Calculated properties

Rb₂TeI₆ (space group #225), using the r2SCAN-rVV10 relaxed structure; G₀W₀@PBE; theoretical least direct gap: 2.51 eV
Ba2ZnV2O8 (space group P21/c), on the r2SCAN structure; mTASK; theoretical least direct gap: 4.52 eV